Simulation summary

formula & case & theory & remark & result \\
\hline
HfO2:Ba (Pca2₁, 6.25% cation-site substitution, 3.12% of O sites vacant for charge balance) & (001) film at 0% biaxial strain, one quasi-random Hf30Ba2O62 cell, single domain, axis 1 the long one and 3 along the polarization as counted from fluorite & DFT-r2SCAN & not checked against measurements & elastic stiffness C11 338 GPa; elastic stiffness C22 337 GPa; elastic stiffness C33 352 GPa; elastic stiffness C23 110 GPa; elastic stiffness C13 96 GPa; elastic stiffness C12 119 GPa \\
wurtzite AlN with Zn on 16.7% of the cation sites and Si on 16.7% of the cation sites & stress-free, one quasi-random Al32Zn8Si8N48 cell, single domain & DFT-r2SCAN & not checked against measurements & elastic stiffness C11 384 GPa; elastic stiffness C12 134 GPa; elastic stiffness C13 104 GPa; elastic stiffness C33 387 GPa; elastic stiffness C44 111 GPa \\
polar o-Hf0.5Zr0.5O2 with 6.25% of the cations replaced by Ce & (111) film at +3% biaxial strain, one quasi-random Hf15Zr15Ce2O64 cell, single domain, axis 1 the long one and 3 along the polarization as counted from fluorite & DFT-PBEsol & not checked against measurements & elastic stiffness C11 227 GPa; elastic stiffness C22 341 GPa; elastic stiffness C33 343 GPa; elastic stiffness C23 100 GPa; elastic stiffness C13 56 GPa; elastic stiffness C12 73 GPa \\
wurtzite GaN containing 8.33 at.% neodymium relative to total cations & stress-free, one quasi-random Ga44Nd4N48 cell, single domain & r²SCAN+rVV10 & not checked against measurements & elastic stiffness C11 312 GPa; elastic stiffness C12 133 GPa; elastic stiffness C13 106 GPa; elastic stiffness C33 338 GPa; elastic stiffness C44 82 GPa \\